Computed values

r²SCAN+rVV10 predicts that a (001)-oriented tetragonal NbSiSb surface (P4/nmm, tetragonal) has an electron work function of 4.94 eV.
r²SCAN+rVV10 gives a (110)-oriented cubic Tc<sub>2</sub>WAs surface (Fm-3m, cubic) an electron work function of 4.41 eV.
r²SCAN+rVV10 predicts that a (100)-oriented TiAl3-type InPd<sub>3</sub> surface (I4/mmm, tetragonal) has an electron work function of 4.74 eV.
r²SCAN+rVV10 gives the (001) surface of Ba3PdO (Pnma) an electron work function of 2.47 eV.
PBE predicts that a (01-15)-oriented rhombohedral Rh<sub>4</sub>Nb surface (R-3m, rhombohedral) has an electron work function of 4.78 eV.
r²SCAN+rVV10 gives the (001) face of Ba-Th-Pt compound BaThPt2 (Pmmn, orthorhombic) an electron work function of 2.24 eV.
PBE gives the (100) surface of Ta4N5 (I4/m) an electron work function of 3.78 eV.
r2SCAN predicts that a (010)-oriented orthorhombic CuNi<sub>2</sub>Ba<sub>2</sub>N<sub>2</sub> surface (Cmce, orthorhombic) has an electron work function of 2.16 eV.
r2SCAN predicts that the (001) surface of KIr2Ge2 (I4/mmm) has an electron work function of 1.69 eV.
r2SCAN predicts that a (210)-oriented orthorhombic Rh<sub>2</sub>Si surface (Pnma, orthorhombic) has an electron work function of 4.88 eV.
PBE predicts that the (103) surface of TlNi2S2 (I4/mmm) (no spin) has an electron work function of 4.40 eV.
PBE gives a (111)-oriented cubic MgLa<sub>3</sub> surface (Pm-3m, cubic) an electron work function of 3.07 eV.
PBE gives a (01-18)-oriented rhombohedral Nb<sub>2</sub>ZrCaN<sub>4</sub> surface (R-3m, rhombohedral) an electron work function of 2.47 eV.
PBE predicts that a (111)-oriented orthorhombic PtLa surface (Cmcm, orthorhombic) has an electron work function of 2.97 eV.
r2SCAN predicts that a (100)-oriented orthorhombic PdCuO<sub>2</sub> surface (Pmmm, orthorhombic) has an electron work function of 5.68 eV.
r²SCAN+rVV10 gives a (101)-oriented orthorhombic AuThLa surface (Pnma, orthorhombic) an electron work function of 2.99 eV.
r²SCAN+rVV10 predicts that a (001)-oriented tetragonal HfSiSe surface (P4/nmm, tetragonal) has an electron work function of 4.80 eV.
r²SCAN+rVV10 predicts that a (10-12)-oriented hexagonal IrB<sub>2</sub> surface (P6<sub>3</sub>/mmc, hexagonal) has an electron work function of 5.12 eV.
r²SCAN+rVV10 predicts that a (001)-oriented tetragonal Ir<sub>2</sub>CsP<sub>2</sub> surface (I4/mmm, tetragonal) has an electron work function of 1.60 eV.
PBE predicts that a (111)-oriented cubic Mo<sub>2</sub>Y surface (Fd-3m, cubic) has an electron work function of 2.77 eV.
PBE gives the (10-10) surface of breithauptite (NiSb) (P63/mmc) (no spin) an electron work function of 4.53 eV.
PBE gives a (101)-oriented tetragonal Ag<sub>2</sub>SrSi<sub>2</sub> surface (I4/mmm, tetragonal) an electron work function of 2.56 eV.
PBE predicts that a (201)-oriented tetragonal La<sub>3</sub>Si<sub>2</sub> surface (P4/mbm, tetragonal) has an electron work function of 3.04 eV.
PBE gives the (011) surface of Ba2Bi3 (Immm) an electron work function of 3.14 eV.
PBE gives a (201)-oriented tetragonal Sn<sub>2</sub>Th<sub>3</sub> surface (P4/mbm, tetragonal) an electron work function of 3.58 eV.
PBE predicts that a (100)-oriented monoclinic Cu<sub>8</sub>Rb<sub>3</sub>S<sub>6</sub> surface (C2/m, monoclinic) has an electron work function of 3.31 eV.
r2SCAN gives a (100)-oriented half-Heusler BiAuCa surface an electron work function of 3.62 eV.
PBE gives the (100) surface of BaPtCd (Pnma) an electron work function of 2.18 eV.
r2SCAN gives the (210) surface of OsPtSi (Pnma) an electron work function of 4.96 eV.
r2SCAN gives a (101)-oriented orthorhombic PdDySi surface (Pnma, orthorhombic) an electron work function of 3.07 eV.
r2SCAN predicts that the (10-10) surface of Hf3Nb2Ga3 (P63/mcm) has an electron work function of 4.80 eV.
r2SCAN predicts that a (010)-oriented orthorhombic Pd<sub>2</sub>CaNaP<sub>2</sub> surface (Pmc2<sub>1</sub>, orthorhombic) has an electron work function of 3.72 eV.